First-principles data

DFT-LDA gives a sheet of TiSn3S2Se6 (space group Cm) (1 layer) a work function of 6.12 eV.
DFT (PBEsol) predicts that the (001) surface of intermetallic Ru$_{5}$Ir$_{6}$Co (space group Immm) (d$_{slab}$ = 11.3 Å) has a work function of 5.39 eV.
DFT (PBEsol) predicts that the (10-10) surface of CaNi2 (space group P63/mmc) (13.0 Å film) has a work function of 2.88 eV.
r2SCAN+SOC gives the (110) surface of Ba5Mg4Ga (space group P4/mmm) (8.8 Å film) a work function of 2.55 eV.
PBEsol+D3(BJ) predicts that the (110) surface of sodium oxide (NaO$_{3}$) (space group Imm2) (d$_{slab}$ = 13.4 Å) has a work function of 4.44 eV.
HSE06 hybrid DFT predicts that the (001) surface of Ni4Cu4Zn (space group I4/mmm) (7.1 Å film) has a work function of 4.66 eV.
vdW-DF predicts that the (11$\bar{2}$0) surface of intermetallic Co$_{4}$NiCu (space group P3m1) (d$_{slab}$ = 3.7 Å) has a work function of 4.07 eV.
r2SCAN meta-GGA gives the (100) surface of D022 MoNi$_{3}$ (d$_{slab}$ = 5.3 Å) a work function of 4.73 eV.